ωB97M-V//ωB97X-D3(BJ) run on gaseous IrOBr3⁻, doublet, anion of: tribromooxoiridium finished: quartet–doublet electronic energy gap (EQ − ED) = 0.15 eV
ωB97M-V//ωB97X-D3(BJ) run on gaseous TaEtCl, name: chloro(ethyl)tantalum (remark: a ground state's spin is unsure) finished: quartet–doublet electronic energy gap (EQ − ED) = 0.21 eV
r2SCAN-D4//ωB97X-D3(BJ) run on gaseous W(CO)3(N2)⁺, doublet, cation of: tricarbonyl(dinitrogen)tungsten finished: quartet–doublet electronic energy gap (EQ − ED) = 0.49 eV
ωB97M-V//ωB97X-D3(BJ) run on gaseous Ru(CO)2⁺, doublet, cation of: dicarbonylruthenium finished: quartet–doublet electronic energy gap (EQ − ED) = 0.28 eV
r2SCAN-D4//ωB97X-D3(BJ) run on gaseous ZrMeF⁻, doublet, anion of: fluoro(methyl)zirconium finished: quartet–doublet electronic energy gap (EQ − ED) = 0.22 eV
ωB97M-V//ωB97X-D3(BJ) run on gaseous IrOF⁻, doublet, anion of: fluorooxoiridium finished: quartet–doublet electronic energy gap (EQ − ED) = 0.32 eV
r2SCAN-D4//ωB97X-D3(BJ) run on gaseous WF2(NH2), name: amidodifluorotungsten (remark: a ground state's spin is unsure) finished: quartet–doublet electronic energy gap (EQ − ED) = -0.04 eV
ωB97M-V//ωB97X-D3(BJ) run on gaseous Mo(allyl)(CO)2, name: (allyl)dicarbonylmolybdenum (remark: a ground state's spin is unsure) finished: quartet–doublet electronic energy gap (EQ − ED) = 0.07 eV
r2SCAN-D4//ωB97X-D3(BJ) run on gaseous Cr(CO)4⁻, doublet, anion of: tetracarbonylchromium finished: quartet–doublet electronic energy gap (EQ − ED) = 0.37 eV
r2SCAN-D4//ωB97X-D3(BJ) run on gaseous La(iPrCp)⁻, doublet, anion of: (isopropylcyclopentadienyl)lanthanum finished: quartet–doublet electronic energy gap (EQ − ED) = 0.30 eV
ωB97M-V//ωB97X-D3(BJ) run on gaseous IrF(NH2), name: amidofluoroiridium (remark: a ground state's spin is unsure) finished: quartet–doublet electronic energy gap (EQ − ED) = 0.10 eV
B2GP-PLYP-D3(BJ)//ωB97X-D3(BJ) run on gaseous RuBr2(CO)2⁺, doublet, cation of: dibromodicarbonylruthenium (remark: a ground state's spin is unsure) finished: quartet–doublet electronic energy gap (EQ − ED) = 0.38 eV
B2GP-PLYP-D3(BJ)//ωB97X-D3(BJ) run on gaseous Mo(CO)3(PH3)⁺, doublet, cation of: tricarbonyl(phosphine)molybdenum finished: quartet–doublet electronic energy gap (EQ − ED) = 0.45 eV
B2GP-PLYP-D3(BJ)//ωB97X-D3(BJ) run on gaseous Mo(C4H6)(CO)2⁺, doublet, cation of: (butadiene)dicarbonylmolybdenum (remark: a ground state's spin is unsure) finished: quartet–doublet electronic energy gap (EQ − ED) = 0.34 eV
r2SCAN-D4//ωB97X-D3(BJ) run on gaseous RuH2F2⁻, doublet, anion of: difluorodihydridoruthenium finished: quartet–doublet electronic energy gap (EQ − ED) = 0.15 eV
r2SCAN-D4//ωB97X-D3(BJ) run on gaseous FeCpH(CO)2⁻, doublet, anion of: dicarbonyl(cyclopentadienyl)hydridoiron finished: quartet–doublet electronic energy gap (EQ − ED) = 1.10 eV